Bi2Mn(TeO6)(SeO4)2 (P-31c) | r2SCAN+rVV10 | K_0 47 GPa
BaCa2B12O21 (Pm) | r²SCAN | E_form -2.8 eV per atom
PbGaF7 (Imma) | r2SCAN+rVV10 | volume 15 Å3/atom
Sc2Ta4Al7 (R-3m) | r²SCAN | K_0 133 GPa